First-principles data

| Compound | Case | Theory | Remark | Ionization potential [eV] |
|---|---|---|---|---|
| alpha-Dy2S3 | (100) face | DFT (r2SCAN) | 4f levels left out | 6.45 |